Calculated properties

According to r2SCAN, Zn₂MgO₃ [Cm, No. 8] (+3.6% biaxial strain in the (100) plane) has a V/N of 12 Å^3/atom.
At the PBE level, a sheet of WMoS4 shows an E_vac − E_VBM of 5.8 eV.
At the PBEsol level, AlCuTi₂ [Cmmm, No. 65] shows an average DOS within approximately ±0.2 eV of the Fermi level of 1.047 states/eV per atom and an average Fermi velocity of 3.003 10⁵ m/s.
According to SevenNet-l3i5 (machine-learned potential), Ag4OI2 [I4/mmm] has a formation enthalpy of -0.1 eV/atom.